Calculated properties

Calculations on TiSiO$_{4}$ [#13] with PBEsol yield a Debye temperature Θ$_{D}$ from the average sound velocity of 878.7 K.
With PBEsol, we obtain for half-Heusler BiMgCu (at 3 GPa) (remark: without LO-TO splitting) a highest Γ-point phonon frequency of 213 cm^-1.
Calculations on AlCuSe$_{2}$ [#84] with r2SCAN+D3(BJ) (remark: doubtful: it includes the strain energy of another functional's geometry) yield a formation enthalpy of -0.58 eV atom⁻¹.
Calculations on Pb [#225] with LDA yield a bulk modulus B$_{0}$ of 52 GPa. Experimentally, it has a bulk modulus of 43 GPa (300 K).
Calculations on Li2CuP [F-43m] with TASK yield an effective mass of electrons of 0.59 m_e.
Calculations on CaMg2Bi2 [P-3m1] (at 1 GPa) with r2SCAN yield a calculated band gap E$_{g}$ of 1.09 eV.
With BEEF-vdW, we obtain for Mo$_{2}$PtNbS$_{8}$ [#187] a density of states within about 0.4 eV of the Fermi energy of 0.411 states/eV per atom.
With r2SCAN, we obtain for Tl2HgSiSe4 [I-42m] a lowest ω$_{opt}$(Γ) (< 0 if imaginary) of 20.80 cm^-1.
With rev-vdW-DF2, we obtain for Al$_{5}$PAs$_{4}$ [#82] a calculated direct gap E$_{g}$,dir of 1.986 eV.
Calculations on Ag$_{8}$CuCo [#65] (on the lattice of CoCuPt8) with HSE06 yield a degree of spin polarisation around E$_{F}$ of 2.13 % and a largest atomic spin magnetic moment of 2.012 μB.
Calculations on Zn$_{4}$La [#139] with r2SCAN yield a calculated band gap E$_{g}$ of 0.00 eV.
With r2SCAN, we obtain for HgSnS$_{2}$ [#156] (remark: doubtful: the gap is so narrow that the bands may be inverted) a directionally averaged hole effective mass (harmonic mean) of 0.526 m_e.
With r2SCAN+rVV10, we obtain for In4TeSe2S [Cm] a directionally averaged hole effective mass (harmonic mean) of 0.268 m_e.
With r2SCAN, we obtain for LiY$_{2}$Sb$_{4}$ [#115] a density of states within about 0.2 eV of the Fermi energy of 0.338 states/eV per atom.
Calculations on Al$_{2}$GaInSb$_{4}$ [#8] with AM05 yield a calculated band gap E$_{g}$ of 0.36 eV.
Calculations on Sc$_{2}$BaO$_{2}$ [#139] with BLYP yield a bulk modulus B$_{0}$ of 39 GPa.
Calculations on Au$_{2}$MoTa [#65] with HSE06 yield a density of states within about 0.2 eV of the Fermi energy of 0.635 states/eV per atom and a ⟨v$_{F}$⟩ of 5.522 10⁵ m/s.
With PBEsol, we obtain for Y4AsSbBi2 [P2/m] a V/N of 28.2 Å^3/atom.
With r2SCAN, we obtain for KCl$_{3}$ [#166] a highest zone-center phonon frequency of the computed cell of 273.0 cm^-1.
With r2SCAN, we obtain for AlGa$_{5}$N$_{6}$ [#65] a unit-cell edge length a of 4.189 Å, a b-axis length of 12.58 Å, a unit cell dimension c of 4.188 Å, a calculated density of 6.916 g/cc, an average nearest-neighbor distance ⟨d$_{NN}$⟩ of 2.081 Å and a shortest Al nearest-neighbour distance of 2.049 Å.
With r2SCAN+rVV10, we obtain for Rh$_{2}$Mn$_{2}$Ca$_{2}$As$_{3}$P [#5] a formation enthalpy of -0.71 eV atom⁻¹.
With PET-OMat-S+D3(BJ) (machine-learned potential), we obtain for SnPtYLi [#216] an isotropic shear modulus μ (Hill approximation) of 59.73 GPa, a Young's modulus E in the Hill approximation of 150.5 GPa, a single-crystal elastic constant C11 of 159.0 GPa, a single-crystal elastic constant C12 of 77.29 GPa, a single-crystal elastic constant C44 of 77.06 GPa and a Poisson's ratio from the Hill-averaged bulk and shear moduli of 0.260.
Calculations on Pd$_{3}$Cu [#139] with r2SCAN yield a V/N of 14.2 Å^3/atom.
With PET-OMat-S (machine-learned potential), we obtain for Ru$_{3}$TaSi$_{2}$ [#123] (remark: without LO-TO splitting) a highest Γ-point phonon frequency of 402 cm^-1.